At the RPBE at r2SCAN's lattice level, N on O's site next to P on Ge's site in alpha-quartz GeO2 (P3121) (charge 0, C1 symmetry, local vibrational mode: the highest of 7, shared by the defect's P and N) (remark: its lab check passed, but had no case like this) shows a harmonic wavenumber of 1201 cm-1.
At the rev-vdW-DF2 level, the band of the antisymmetric N-H stretch of NH2 bonded to Si (the higher in wavenumber of 2 such; one mode per cell) at the reacting site before the step N-H* + SiMe3(NMe2) → N-SiMe3* + HNMe2 on amorphous Si3N4 with 4.3 NH2 and 4.3 NH per nm² (1.2 nm² cell) (remark: such values missed their lab check in r2SCAN+rVV10; one small patch, and a learned potential made the glass) shows a harmonic wavenumber of 3500 cm-1.
At the r2SCAN+rVV10 level, a gain peak (mostly the O-H stretch of hydrogen-bonded OH bonded to Si; the lower in wavenumber of 2 such) in the infrared difference spectrum (after less before, reacting groups only, field normal to the surface, 20 cm-1 line width) of the step Ge-O-H* + Hf(NMe2)4 → Ge-O-Hf(NMe2)3* + HNMe2 (earlier: GeCl4 binds at O-H and loses Cl as HCl, then H2O replaces the grafted group's Cl with OH, releasing HCl (three times)) on (101)-oriented alpha-cristobalite SiO2 with 4.9 Q3 Si-OH surface sites per nm² (computational cell 1.6 nm² in area) (remark: such values missed their lab check in r2SCAN+rVV10; the product may have lower forms) shows a harmonic wavenumber of 3168 cm-1.
According to r2SCAN meta-GGA, the C_As–S_As pair in zinc-blende GaAs (charge 0, Cs symmetry, local vibrational mode: the highest of 3, mainly a stretch of Ga-C) has a harmonic wavenumber of 584 cm-1, a harmonic wavenumber (64-site cell, one k-point) of 576 cm-1 and a harmonic wavenumber (¹³C in place of ¹²C at the defect's C) of 563 cm-1.
According to HSE06 hybrid DFT, the C_Ge–F_i pair in Ge-I (at the measured lattice, charge +1, Cs symmetry, local vibrational mode: the highest of 4) has a harmonic wavenumber (64-site cell, one k-point) of 588 cm-1.
According to rev-vdW-DF2, the band of the Ru-O stretch of O bonded to Ru (one mode per cell) at the reacting site after the step RuO4 → RuO3* + O* on clean Pt(111) surface (computational cell 1.1 nm² in area) (remark: such values missed their lab check in r2SCAN+rVV10; the product may have lower forms) has a harmonic wavenumber of 928 cm-1.
According to HSE06 at r2SCAN's lattice, the S_Si defect in 4H-SiC (P6_3mc) (4H polytype, charge +2, C3v symmetry, local vibrational mode: the 3rd highest of 3, mostly of atoms other than the defect's S, in a phonon gap) (remark: its lab check passed, but had no case like this) has a harmonic wavenumber of 704 cm-1.
At the r2SCAN+rVV10 level, a loss peak (mostly the O-H stretch of hydrogen-bonded OH bonded to Ga and In; the higher in wavenumber of 2 such) in the infrared difference spectrum (after less before, reacting groups only, field normal to the surface, 20 cm-1 line width) of the step O-SiH2(NEt2)* + H2O → O-SiH2(OH)* + HNEt2 (earlier: SiH2(NEt2)2 binds at O-H and loses NEt2 as HNEt2) on amorphous InGaZnO4 with a surface OH density of 6.9 nm⁻² (computational cell 1.2 nm² in area) (remark: such values missed their lab check in r2SCAN+rVV10; one small patch, and a learned potential made the glass; the product may have lower forms) shows a harmonic wavenumber of 3412 cm-1.
At the rev-vdW-DF2 level, the band of the symmetric Si-C stretch of CH3 bonded to Si (one mode per cell) at the reacting site after the step N-H* + SiMe3(NMe2) → N-SiMe3* + HNMe2 on GaN(10-10) passivated with one NH2 group on every outermost Ga and one H atom on every outermost N (computational cell 1.0 nm² in area) (remark: the product may have lower forms) shows a harmonic wavenumber of 608 cm-1.
At the r2SCAN+rVV10 level, the band of the symmetric C-H stretch of CH3 bonded to Si (the higher in wavenumber of 2 such; 2 modes per cell) at the reacting site after the step SiMe3Cl → SiMe3* + Cl* on clean (-111) facet of m-HfO2 (computational cell 1.3 nm² in area) (remark: such values missed their lab check in r2SCAN+rVV10; the product may have lower forms) shows a harmonic wavenumber (intensity-weighted mean) of 3010 cm-1, an anharmonic wavenumber (Morse estimate) of 2883 cm-1 and a harmonic wavenumber with D in place of H of 2162 cm-1.
At the PBEsol at r2SCAN's lattice level, the O_i defect in HfZrO4 (Pc) (polar orthorhombic phase, Hf and Zr in alternate (001) planes, charge -2, C1 symmetry, local vibrational mode: the only one) (remark: its lab check passed, but had no case like this; may lie within the host's longitudinal optical band) shows a harmonic wavenumber of 781 cm-1.
At the GGA-PBEsol level, the band of the wag of NH2 bonded to Al (mixed with the bend of NH bonded to Al and Mo; the lower in wavenumber of 2 such; one mode per cell) at the reacting site after the step N-H* + MoO2Cl2 → N-MoO2Cl* + HCl on AlN(10-10) passivated with one NH2 group on every outermost Al and one H atom on every outermost N (computational cell 0.9 nm² in area) (remark: the product may have lower forms; less sure, as it couples to atoms that were held) shows a harmonic wavenumber of 586 cm-1.
At the rev-vdW-DF2 level, the band of the bend of OH bonded to two Al (the highest in wavenumber of 4 such; one mode per cell) at the reacting site before the step Ru(chd)(CO)3 → Ru(chd)(CO)2* + CO (chd = 1,3-cyclohexadiene) on hydroxylated alpha-Al2O3 (0001) carrying 15.3 × 10¹⁴ bridging OH/cm² (computational cell 1.4 nm² in area) (remark: such values missed their lab check in r2SCAN+rVV10) shows a harmonic wavenumber of 961 cm-1.
At the RPBE at r2SCAN's lattice level, the C_P–Si_In pair in zinc-blende InP (charge 0, C3v symmetry, local vibrational mode: the 2nd highest of 6 found about its light atoms, 2-fold degenerate) (remark: further local modes may be missing) shows a harmonic wavenumber (64-site cell, one k-point) of 479 cm-1.
At the HSE06 at r2SCAN's lattice level, Si on Sb's site next to a vacancy of Sb in zinc-blende GaSb (F-43m) (charge 0, C1 symmetry, local vibrational mode: the 2nd highest of 3) shows a harmonic wavenumber (64-site cell, one k-point) of 369 cm-1.
At the rev-vdW-DF2 level, the band of the up-and-down vibration of H bonded to three Mo (mixed with the in-plane vibration of H bonded to three Mo; one mode per cell) at the reacting site after the step NH2* → NH* + H* (earlier: NH2 is adsorbed alone) on clean Mo(110) surface (computational cell 1.1 nm² in area) (remark: such values missed their lab check in r2SCAN+rVV10; the product may have lower forms) shows a harmonic wavenumber of 1188 cm-1.
According to GGA-PBEsol, the band of the La-O stretch of O bonded to Hf and three La (the higher in wavenumber of 2 such; one mode per cell) at the reacting site after the step O-H* + O-HfCl3* → (O)2HfCl2* + HCl (earlier: HfCl4 binds at O-H and loses Cl as HCl) on hydroxylated hexagonal La2O3(0001) surface with 10.0 OH/nm² (computational cell 1.2 nm² in area) (remark: such values missed their lab check in r2SCAN+rVV10; one of several forms of this termination; the product may have lower forms; less sure, as it couples to atoms that were held) has a harmonic wavenumber of 431 cm-1.
At the r2SCAN+rVV10 level, the band of the antisymmetric deformation of CH3 bonded to Al and Ru (the lower in wavenumber of 2 such; one mode per cell) at the reacting site after the step AlMe3 → AlMe2* + Me* on Ru(0001) with hcp-site O at one-quarter-monolayer coverage in a (2×2) arrangement (computational cell 1.0 nm² in area) (remark: such values missed their lab check in r2SCAN+rVV10; the product may have lower forms) shows a harmonic wavenumber of 1352 cm-1 and a harmonic wavenumber with D in place of H of 973 cm-1.
According to r2SCAN+rVV10, the band of the skeletal bend at B bonded to two F and two Rh (mixed with the antisymmetric Rh-B stretch of B bonded to two F and two Rh; the lower in wavenumber of 2 such; one mode per cell) at the reacting site before the step F* + BF2* → BF3 (earlier: BF3 dissociates at its bond to F) on clean Rh(111) surface (computational cell 1.0 nm² in area) (remark: such values missed their lab check in r2SCAN+rVV10) has a harmonic wavenumber of 320 cm-1.
According to r2SCAN meta-GGA, the Al_In–Si_In pair in bixbyite In2O3 (charge +1, C1 symmetry, local vibrational mode: the highest of 8 found about its light atoms, mainly a stretch of O-Si) (remark: its lab check passed, but had no case like this; the structure may be metastable in r2SCAN; the defect has a further local mode, which wasn't calculated) has a harmonic wavenumber of 803 cm-1, a harmonic wavenumber (³⁰Si in place of ²⁸Si at the defect's Si) of 791 cm-1 and a harmonic wavenumber (¹⁸O in place of ¹⁶O at an O 1.67 Å from the defect's Si) of 791 cm-1.
According to RPBE at r2SCAN's lattice, the Li_Zn–Li_Zn pair in zinc-blende ZnSe (charge 0, Cs symmetry, local vibrational mode: the 2nd highest of 4) has a harmonic wavenumber (64-site cell, one k-point) of 415 cm-1.
At the GGA-PBEsol level, the band of the bend of CH bonded to two C and Ru (the 2nd highest in wavenumber of 6 such; one mode per cell) at the reacting site after the step RuCp2 → Ru(C5H5)* + C5H5* on Ir(111), with a quarter layer of O in fcc hollows (2×2) (1.0 nm² cell) (remark: such values missed their lab check in r2SCAN+rVV10; the product may have lower forms) shows a harmonic wavenumber of 1216 cm-1.
At the r2SCAN+rVV10 level, the band of the Mo-O stretch of O bonded to Mo (the lower in wavenumber of 2 such; one mode per cell) at the reacting site after the step S-H* + MoO2Cl2 → S-MoO2Cl* + HCl on zinc-blende ZnS(110), with one H2S for each top Zn, a third of them split into SH and H (1.2 nm² cell) (remark: the product may have lower forms) shows a harmonic wavenumber of 940 cm-1 and a harmonic wavenumber with D in place of H of 940 cm-1.
At the r2SCAN+rVV10 level, the band of the Mo-O stretch of O bonded to Co and Mo (one mode per cell) at the reacting site after the step MoO2Cl2 → MoO2Cl* + Cl* on clean Co(0001) surface (computational cell 0.8 nm² in area) (remark: such values missed their lab check in r2SCAN+rVV10; the product may have lower forms) shows a harmonic wavenumber of 827 cm-1.
At the r2SCAN+rVV10 level, the band of the rock of SiH2 bonded to two Ge (one mode per cell) at the reacting site before the step SiH2* → Si* + H2(g) (bridging the two atoms of one dimer (Ge and Ge)) on otherwise hydrogen-covered silicon(001)-2×1 with a top layer of germanium (computational cell 2.4 nm² in area) shows a harmonic wavenumber of 414 cm-1 and a harmonic wavenumber with D in place of H of 325 cm-1.
At the GGA-PBEsol level, the Cl_S–N_S pair in 2H-MoS2 (2H polytype, at the measured lattice, charge 0, C3v symmetry, local vibrational mode: the highest of 3, 2-fold degenerate) shows a harmonic wavenumber of 588 cm-1.
According to rev-vdW-DF2, the band of the antisymmetric Hf-Cl stretch of Cl bonded to Hf (one mode per cell) at the reacting site after the step HfCl4 → HfCl3* + Cl* on bare InAs(110) (computational cell 1.6 nm² in area) (remark: the product may have lower forms) has a harmonic wavenumber of 352 cm-1.
At the r2SCAN meta-GGA level, the Sn_Ge–F_i pair in zinc-blende SiGe (an ordered alloy, charge +1, C1 but nearly Cs symmetry, further mode above the host's phonon bands: the only one calculated, largest on a Si with 4 Ge as neighbours) (remark: the defect has a further local mode, which wasn't calculated) shows a harmonic wavenumber of 606 cm-1.